First-principles data

compound; space group; functional; result
Pt3Ni; Imm2, no. 44; r2SCAN; "Ni 3d orbital occupancy per atom 8.7; barycentre of the filled part of the Ni 3d band referenced to the Fermi energy -2.23 eV; Pt 5d orbital occupancy per atom 9.0; barycentre of the filled part of the Pt 5d band referenced to the Fermi energy -3.52 eV"
Bi2SiO5; Cmc21; GW (G₀W₀@r2SCAN); "calculated E_g^dir 4.50 eV; QP renormalization factor Z_VBM 0.78; quasiparticle renormalization factor Z at the CBM 0.84; calculated electronic band gap E_g with SOC included 4.19 eV; calculated smallest direct gap including spin–orbit coupling (SOC) 4.23 eV"